Computed values

[a collision-limit estimate on r2SCAN-D4//PBE0-D3(BJ)] gas-phase reaction Pt(C5Me5)Me3 → Pt(C5Me5)Me2 + Me (remark: not checked against measurements): upper-limit estimate of log10(k_∞ / s⁻¹) at T = 200 °C = -2.8, upper-limit estimate of log10(k_∞ / s⁻¹) at T = 300 °C = 0.9, upper-limit estimate of log10(k_∞ / s⁻¹) at T = 400 °C = 3.6
[r2SCAN+rVV10] LaLuO3 in its perovskite form, (001) film at 0% biaxial strain, space group Pnma, pseudocubic axes a ≤ b (remark: this method missed its lab check; r2SCAN+rVV10 missed a lab check of how strain shifts anatase's soft mode): wavenumber of the soft transverse optical phonon polarised along a = 131 cm-1, soft TO mode frequency for E ∥ b = 91 cm-1, soft phonon frequency for polarization along c = 131 cm-1, Δε_soft/ε_ion along a = 0.19, fraction of the b-axis ionic permittivity due to the soft mode = 0.35, c-axis soft-mode contribution normalized to the c-axis ionic dielectric constant = 0.20
[optB88-vdW//rev-vdW-DF2] an adlayer of MeCp on Hf/N-terminated HfN(100), 1.03 nm² cell (remark: not checked against measurements): integral formation energy per adsorbate at 1.0 nm⁻², CH4(g)/H2(g) references = 4.37 eV, integral formation energy per adsorbate at 1.9 nm⁻², CH4(g)/H2(g) references = 4.29 eV
[optB88-vdW//r2SCAN+rVV10] bare Ru(0001), reaction C6H15O3Si* + H2 → Si(nPr)(OMe)3 + H* at a full inhibitor layer of trimethoxy(propyl)silane (bound by Si(nPr)(OMe)3 → SiC6H15O3* + ½ H2; 1.9 per nm²), 1.57 nm² cell (remark: r2SCAN+rVV10 missed its lab check on layers' densities and losses; the reference surface relaxed to a lower form): E(adsorbed products) − E(separated reactants) = -0.69 eV, overall reaction energy, separated reactants to separated products = 0.55 eV, product desorption energy = 1.24 eV
[DFT (r2SCAN)] antimony interstitial in amorphous Si2N2O, charge +1, Fermi level at mid-gap, mean over cells' lowest sites (remark: not checked against measurements; a learned potential made the glass; the guest binds to a flaw of the glass in some cells): solution energy referenced to bulk Sb = 2.79 eV, formation energy with μ_Sb set to the energy of an isolated Sb atom = 0.25 eV
[ωB97M-V without VV10//ωB97X-D3(BJ)] gaseous SnHI, name: hydridoiodotin (remark: not checked against measurements): average static electronic dipole polarizability = 12.2 Å³
[RPBE//r2SCAN+rVV10] rearranged form of bare C54-TiSi2(001), after adsorbing 5.1 H per nm², 1.57 nm² cell: Φ = 4.40 eV, work function shift with respect to the unmodified surface = 0.10 eV
[DFT-PBEsol] CuAu-I ordered InGaAs2 [P-4m2], P migration by the vacancy mechanism, an ordered alloy, path: the lowest for long-range travel within one plane, on As's site, paired with a vacancy of As, charge +1 (remark: a rival form or path lies close; not checked against measurements): activation volume for migration (positive when the barrier increases with pressure) = 10.6 Å³, strain derivative of the migration barrier for biaxial strain in the (001) plane (tensile positive) = -105 meV/%, minimum strain derivative of the migration barrier over orientations, for tensile strain under uniaxial stress along [100] of the tetragonal cell = -69 meV/%, maximum strain derivative of the migration barrier over orientations, for tensile strain under uniaxial stress along [100] of the tetragonal cell = -26 meV/%
[DFT-PBEsol] polar orthorhombic HfO2 (space group Pca2_1) with 3.12% of the cations replaced by Lu and 3.12% by Ta, stress-free, one quasi-random Hf30LuTaO64 cell (remark: not checked against measurements): a-axis lattice parameter = 5.230 Å, unit-cell edge b = 5.020 Å, c = 5.044 Å
[r2SCAN-D4//ωB97X-D3(BJ)] the gas-phase protolysis WH2Cp2 + HI → WH2CpI + CpH (remark: the same calculation in ωB97M-V missed its lab check on activation energies; the saddle lies below the separated products): 298 K activation enthalpy for the singlet channel measured from the separated-reactant asymptote = 68.2 kJ mol⁻¹
[DFT (r2SCAN)] low-density amorphous InGaZnO4 (5.24 g/cm³), Ga atom (bonded to 4 O; 3.06 Å from the defect) at interstitial H (charge -1; as H on metal; nearest metals In at 1.9 Å, In at 2.1 Å, Ga at 3.1 Å, Zn at 3.3 Å and Zn at 3.5 Å) (remark: such values missed their lab check; a learned potential made the glass; usually not the lowest form at this charge; the sign means little, as η is near 1): ⁷¹Ga quadrupole coupling C_Q (eQV_zz/h) = -11.7 MHz, EFG tensor asymmetry = 0.96
[r2SCAN+rVV10] Gd-substituted GaN in the layered hexagonal phase, kept flat, with Gd at 25% cation-site occupancy, stress-free, one quasi-random Ga36Gd12N48 cell: average QTAIM atomic charge of Ga = 1.64 e, average QTAIM atomic charge of Gd = 1.90 e, average QTAIM atomic charge of N = -1.70 e
[r2SCAN+rVV10] α-cristobalite SiO2(101) with 4.9 single silanols per nm², band of the bend of OH bonded to Si (mixed with the Si-O stretch of OH bonded to Si; 2 modes per cell) at the reacting site before the step O-HfCl3* + NH3 → O-HfCl2(NH2)* + HCl (earlier: HfCl4 binds at O-H and loses Cl as HCl), 1.6 nm² cell: contrib. of named motion to band = 75 %
[B2GP-PLYP-D3(BJ)//ωB97X-D3(BJ)] the gas-phase dissociative ionization e⁻ + Ni(MeCp)(allyl) → Ni(MeCp)⁺ + allyl + 2 e⁻ (remark: not checked against measurements; the double hybrid and the other functionals disagree; a ground state's spin is unsure): thermodynamic threshold energy at 0 K = 10.66 eV
[ωB97M-V/SMD//B3LYP-D4] Si cluster model Si(SiH3)3-H undergoing Si-H oxidation by aqueous HO2⁻, 3 further explicit waters, etchant at 1 mol/L, multistep oxidation (remark: this method missed its lab check): electronic energy ΔE of the prereaction complex referenced to the free reactants = -34.1 kJ mol⁻¹, electronic energy change from the separated reactants to the first transition state (forming the Si-O bond) = -25.4 kJ mol⁻¹, ΔE_el(separated reactants → intermediate adduct) = -36.4 kJ mol⁻¹, electronic energy of the product complex relative to the isolated reactants = -459.6 kJ mol⁻¹
[B2GP-PLYP-D3(BJ)//ωB97X-D3(BJ)] I atom elimination from GeBr3I upon gas-phase electron capture to leave the GeBr3⁻ anion (remark: not checked against measurements): thermodynamic threshold energy at 0 K = -1.34 eV
[B2GP-PLYP-D3(BJ)//ωB97X-D3(BJ)] gas-phase dissociative electron attachment e⁻ + ZnF(acac) → ZnF⁻ + acac, acac: acetylacetonato (remark: not checked against measurements): thermodynamic threshold energy at 0 K = 2.28 eV
[r2SCAN with HSE06 band edges] MgAl2O4 spinel [Fd-3m], Ga_Mg defect, with the pure elements as reservoirs (remark: not checked against measurements): formation energy with the Fermi level at midgap = 1.93 eV, ground-state defect charge for E_F − E_V = E_g/2 = 1 e
[DFT (r2SCAN)] 4H-SiC, As_Si-O_i complex, 4H polytype, charge -1, on the Si site with 4 C at 1.88 to 1.89 Å (remark: such values missed their lab check): mean initial-state C 1s binding energy shift of 2 atoms at 1.7 Å from the defect centre, relative to the pristine crystal = 0.18 eV, mean initial-state Si 2p binding energy shift of 2 atoms at 2.1 Å from the defect centre, relative to the pristine crystal = -0.51 eV, initial-state C 1s BE shift vs. pristine bulk (one atom, 2.5 Å from defect center) = -1.13 eV, mean initial-state Si 2p binding energy shift of 2 atoms at 2.6 Å from the defect centre, relative to the pristine crystal = -0.26 eV, initial-state C 1s BE shift vs. pristine bulk (one atom, 2.7 Å from defect center) = 0.54 eV, initial-state C 1s BE shift vs. pristine bulk (one atom, 2.8 Å from defect center) = -0.66 eV
[r2SCAN+rVV10] a free-standing (110) film of 6 cation layers cut from tetragonal (P42/nmc) ZrO2, indexed on a 3.6 × 3.6 × 5.2 Å cell, with 1 × (O replaced by NH) on each face per 26 Å² cell (remark: the same calculation in HSE06 missed its lab check; it may have no barrier to the lower form; sensitive to the arrangement of H; only metastable; the k-mesh can miss a band edge): ionisation potential from the bulk valence band maximum averaged over the two faces = 7.13 eV
[r2SCAN+rVV10] non-crystalline SiCN hydrogenated to 39 at.% H (cell formula Si36N22C28H54), reaction Si-N + H2 → Si-H + H-N of one molecule with one Si-N bond, at one 1.78 Å bond picked as typical, with the attacked Si bonded to 3 N and 1 C, and the leaving N to 3 Si at angles of 120° and 125° to the bond (remark: not checked against measurements; the glass is a bond-switching model): ΔE(free molecule + empty glass → pre-reaction complex) = -0.08 eV
[ωB97X-D3(BJ)] gaseous WO2I, name: iododioxotungsten: ω_1 (harmonic, 6 modes in ascending order) = 85 cm-1, ω_2 (harmonic, 6 modes in ascending order) = 133 cm-1, ω_3 (harmonic, 6 modes in ascending order) = 217 cm-1, ω_4 (harmonic, 6 modes in ascending order) = 351 cm-1, ω_5 (harmonic, 6 modes in ascending order) = 1016 cm-1, ω_6 (harmonic, 6 modes in ascending order) = 1074 cm-1
[a mean-field microkinetic model on optB88-vdW//rev-vdW-DF2 (worse than guessing on published processes)] CoSi2 ALD (thermal, substrate: Si-terminated CoSi2(111), pulse 1: Co(acetylacetonate)2, pulse 2: SiHCl3, pulse 3: H2), doses: 10 Pa for 2 s then 100 Pa for 10 s then 100 Pa for 10 s, with 5 s purges, acac: acetylacetonate (remark: this model missed its lab check; growth from the precursor alone may be false; the model has no sink for the precursor's carbon, so any that stays limits growth; some by-products' volatility is assumed; saturation is unsure, as dense layers rebuild the surface; no growth of CoSi2, with solid SiO2 favoured; that may be false, as this functional puts deposition too far uphill): net Co atom uptake per ALD cycle at 100 °C = 0.00 atoms/nm², net Si atom uptake per ALD cycle at 100 °C = 0.00 atoms/nm², net Co atom uptake per ALD cycle at 300 °C = 0.00 atoms/nm², net Si atom uptake per ALD cycle at 300 °C = 0.0053 atoms/nm², net Co atom uptake per ALD cycle at 400 °C = 0.075 atoms/nm², net Si atom uptake per ALD cycle at 400 °C = 0.075 atoms/nm²
[harmonic transition-state theory on RPBE//rev-vdW-DF2] the reaction RhCl(CO)2* → RhCl(CO)* + CO* on Rh(111) precovered with 6.0 O per nm², 1.01 nm² cell (remark: the barrier may be too high, as the path starts above the reactants' lowest state; may be too fast, as any rise to the separated fragments isn't counted): log10(k_1/s⁻¹), forward step, T = 200 °C = 5.9, log10(k_1/s⁻¹), forward step, T = 300 °C = 7.1, log10(k_1/s⁻¹), forward step, T = 400 °C = 7.9, log10 of the reactive sticking coefficient at 300 °C, neglecting site blocking by the layer = -2.6